Calculated properties

A self-trapped hole in AgCuInGaTe4 (I-4) was studied in r2SCAN+rVV10 (remark: no self-trapped carrier was found), where its trapping energy equals 0.00 eV.
V_Gd^0 in GdLuO3 (Pnma, No. 62) (Gd-rich) was studied in r²SCAN (remark: Another defect let the crystal relax to a form that is 4 meV per atom lower, so the crystal is unstable at 0 K, and these numbers are for the undistorted form), where its formation energy equals 11.8 eV.
Within r2SCAN with HSE06 band edges, V_O in CaZnO2 (Pna21, No. 33) (under growth conditions most conducive to the defect, on the 4a site at (0.1, 0.14, 0.45)) (remark: further charges may be stable) is found to have a formation energy with Fermi level at valence band top (charge +2) of -2.73 eV, a formation energy with Fermi level at valence band top (charge +1) of -0.63 eV and a formation energy with Fermi level at valence band top (charge 0) of 1.66 eV.
H_i in Ca2TiSnSi2O10 (P-1, No. 2) was studied in HSE (remark: further charges may be stable), where its transition level above valence band (+1/0) equals 3.94 eV and its transition level below conduction band (+1/0) equals 1.11 eV.
Ga on Sn's site next to a vacancy of O in α-SnO (P4/nmm) was studied in HSE (remark: shallow levels aren't counted), where its highest stable charge equals 1 e and its lowest stable charge equals -1 e.
C_O–Si_Ga in monoclinic Ga2O3 was studied in r²SCAN, where its lowest energy found relative to the nearest pair (charge -1, 3.4 Å apart) equals 0.02 eV, its lowest energy found relative to the nearest pair (charge -1, 3.57 Å apart) equals 0.16 eV, its lowest energy found relative to the nearest pair (charge -1, 4.23 Å apart) equals 0.00 eV, its lowest energy found relative to the nearest pair (charge -1, 4.34 Å apart) equals -0.04 eV and its lowest energy found relative to the nearest pair (charge -1, 4.41 Å apart) equals 0.17 eV.
Within r²SCAN, a dilute Ta solute in BaMg2Ge2 (I4/mmm) (remark: it replaces Mg) is found to have a heat of solution at saturation of 1.04 eV and a change of volume of -4.4 Å³ per solute atom.
The (20-1) face of Ag2In2Se3S (C2, No. 5) (Ag termination above S, from the bulk band edges) was studied in HSE, where its electron affinity equals 4.9 eV.
A random solid solution of Y1.5In4.5WO12 (R-3, No. 148) was studied in r²SCAN, where its formation energy equals -2.4 eV per atom.
Within HSE, the (001) surface of SrCaYBiO6 (P-1) (ending in SrCaO2 over O, from the bulk band edges) is found to have an ionization energy of 5.8 eV.
The (0001) face of SmCuSi (P63/mmc, No. 194) (Sm termination above CuSi) was studied in r²SCAN, where its work function equals 3.3 eV.
K_i in Ruddlesden-Popper K3Zn2F7 was studied in r2SCAN with HSE06 band edges, where its transition level above valence band (+1/0) equals 6.50 eV and its transition level below conduction band (+1/0) equals 0.13 eV.